Formula & System & Theory & Remark & E_seg relative to a substitutional site in bulk Si (negative if bound) [eV] \\
\hline
B substituting for Si at the Σ3 (112)[1-10] symmetric tilt grain boundary in diamond-cubic Si & substituting for Si 3.8 Å from the boundary plane, charge 0, one solute atom per 1.45 nm² & r2SCAN meta-GGA & not checked against measurements; its zero is rough, as the thin grains aren't like the bulk; a carrier is delocalized, so it depends on the cell's size & 0.01 \\